DFT (PBEsol) predicts that a sheet of InS has a valence band maximum below the vacuum level of 6.40 eV.

rev-vdW-DF2 predicts that CdPb2Te3 in #5 has a ΔE_f of -0.44 eV per atom.

PBE0 predicts that KAg2PS4 in #121 has a calculated minimum direct energy gap of 3.661 eV.

WC gives a nanosheet of TaAsCl a density of electronic states g(E) within roughly 0.2 eV on either side of the Fermi level of 0.491 states/eV per atom.

MACE-MPA-0 (machine-learned potential) predicts that Ga2TaNbO8 in #119 has an elastic stiffness c44 of 53.96 GPa, a VRH Poisson's ratio of 0.349, a polycrystalline longitudinal elastic wave velocity v_l of 6.920 km s⁻¹, a polycrystalline transverse sound velocity of 3.333 km s⁻¹ and a Debye temperature derived from elastic moduli of 495.7 K.

DFT (PBE) gives Pb3C2Ge in #36 a ΔE_f of 1.17 eV per atom.

DFT (PBEsol) predicts that Al4Sb3As in P-43m has an elastic stiffness c44 of 39.78 GPa, a VRH Poisson's ratio of 0.270, a Vickers hardness (empirical model) of 4.712 GPa, a polycrystalline longitudinal elastic wave velocity v_l of 4.889 km s⁻¹, a polycrystalline transverse sound velocity of 2.746 km s⁻¹ and a Debye temperature derived from elastic moduli of 301.4 K.

DFT (PBEsol) predicts that Ag2PbSnS4 in #12 has a ΔE_f of -0.30 eV per atom.

DFT (PBEsol) predicts that MoPbS4 in #65 has a density of electronic states g(E) within roughly 0.2 eV on either side of the Fermi level of 0.454 states/eV per atom.

r2SCAN meta-GGA gives MnP-type NiSi in #62 a density of electronic states g(E) within roughly 0.2 eV on either side of the Fermi level of 0.244 states/eV per atom.

HSE06@PBE gives Cs2CdSe2O6 in #166 (ε_biax = +1.5% in the (10-10) plane) a calculated minimum direct energy gap of 5.756 eV.

DFT (PBEsol) predicts that Li2TiWO6 in #83 has a unit-cell parameter a of 5.250 Å, a lattice constant c of 3.813 Å, a density ρ of 5.397 g/cc and an average nearest-neighbor distance of 1.984 Å.